First-principles data

Compound, Space group, System, experiment, Functional, Result
Hf4N3, "C2/m, #12", -, -, DFT-PBEsol, density of electronic states g(E) within roughly 0.2 eV on either side of the Fermi level 0.337 states/eV per atom
Ti3MoPd2, "P-3m1, #164", under an applied pressure of 4 GPa, -, DFT-r2SCAN, a 4.423 Å; c 10.77 Å; volumetric mass density 8.233 g cm⁻³; average nearest-neighbor distance ⟨dNN⟩ 2.651 Å; shortest bond length from Pd to its first coordination sphere 2.647 Å; maximum first-shell Pd–neighbour separation r_max 2.738 Å
Sc3UCo6Ge2, P3m1, "+3% biaxial strain in the (0001) plane, other dimensions held", -, DFT-r2SCAN, "density of electronic states g(E) within roughly 0.4 eV on either side of the Fermi level 0.969 states/eV per atom; ΔE vs. the undeformed cell 26.16 meV atom⁻¹; average in-plane normal stress (+ tensile, − compressive) 9.177 GPa"
Co3Zn2, P4/mmm, -, -, DFT-PBEsol, largest on-site spin moment 1.637 μB
Mg2SbPO6, "Cmcm, #63", -, -, DFT-PBEsol, E_form -2.42 eV atom⁻¹
chalcopyrite magnesium germanium phosphide, -, +2% (001) biaxial strain, -, SCAN, volume per atom 22.1 A^3/atom
In4SnTe4, Pa-3, -, -, DFT-PBEsol, hole effective mass (harmonic mean over directions) 0.220 m_0; VRH shear modulus G 5.35 GPa; aggregate Young's modulus Y (VRH) 14.75 GPa; c11 21.33 GPa; c12 20.02 GPa
KTaO3, Pm-3m, -, "electron mass = 0.5 m_e (density-of-states, degenerate n-type, Schottky barrier tunnelling)", DFT-r2SCAN, conduction-band effective mass 0.42 m_0